Se2Te (space group P41212, no. 92)
functional: LDA
remark: doubtful
⟨ε∞⟩: 18.89
polarization-averaged long-wavelength refractive index: 4.347

K4Sb2Zn (space group R-3m, no. 166), (10-10)-plane biaxial strain: -2%
functional: PBEsol
remark: doubtful
⟨ε∞⟩: 5.319
polarization-averaged long-wavelength refractive index: 2.306

I4MgRb2 (space group I4/mmm, no. 139)
functional: AK13
⟨ε∞⟩: 2.750
polarization-averaged long-wavelength refractive index: 1.658
ne − no: -0.017

KLiO (space group Cmce, no. 64)
functional: PBEsol+D3(BJ)
⟨ε∞⟩: 3.095
polarization-averaged long-wavelength refractive index: 1.759

AgAuLa2O6 (space group Pm, no. 6)
functional: PBEsol
remark: doubtful
⟨ε∞⟩: 6.346
polarization-averaged long-wavelength refractive index: 2.519

Ba3O9Sn2Ti (space group P-3m1, no. 164)
functional: r2SCAN+D3(BJ)-ATM
⟨ε∞⟩: 4.664
polarization-averaged long-wavelength refractive index: 2.159
ne − no: -0.009

In4S4SeTe (space group Imm2, no. 44)
functional: AK13
⟨ε∞⟩: 4.278
polarization-averaged long-wavelength refractive index: 2.068

LaYO3 (space group P2/m)
functional: r²SCAN
⟨ε∞⟩: 4.291
polarization-averaged long-wavelength refractive index: 2.071

Cs3RbAu2P2 (space group Pm), -3% biaxial strain in the (001) plane
functional: PBEsol
remark: doubtful
⟨ε∞⟩: 7.605
polarization-averaged long-wavelength refractive index: 2.758

SrInGaSe4 (space group I222)
functional: r²SCAN
⟨ε∞⟩: 5.885
polarization-averaged long-wavelength refractive index: 2.426

O6PdPtSr2 (space group P312, no. 149)
functional: r²SCAN
⟨ε∞⟩: 4.625
polarization-averaged long-wavelength refractive index: 2.151

AsMgPSn (space group I212121, no. 24), same cell size and shape as MgGeAsP
functional: PBEsol
remark: doubtful
⟨ε∞⟩: 9.938
polarization-averaged long-wavelength refractive index: 3.152